Simulation summary

When the C_i defect in zinc-blende gallium arsenide (charge 0, spin 1, about Cs symmetry, nucleus: As with 4 Ga at 2.43 to 2.45 Å, 3.48 Å from the atom with the most spin, mean of 4 alike) is calculated with r2SCAN on HSE06 geometries (remark: the isotropic part lacks core polarization; in a test radical the isotropic part was over 25% off the all-electron value), the Fermi contact hyperfine constant of ⁷⁵As is 34.1 MHz and the ⁷⁵As anisotropic HFCC (A∥ − A_iso)/2 is 5.27 MHz.